First-principles data

HfO2 in P21/c, baddeleyite structure, axes a < b < c, β = 100°, in uniaxial strain normal to (001), lateral lattice held by r2SCAN → volumetric strain at a tensile strain of 1.2% 1.2 %, volumetric strain at a tensile strain of 3% 3.0 %, volumetric strain at a tensile strain of 4.5% 4.5 %, volumetric strain at a tensile strain of 6% 6.0 %, volumetric strain at a tensile strain of 6.8% 6.8 %, volumetric strain at a tensile strain of 7.5% 7.5 %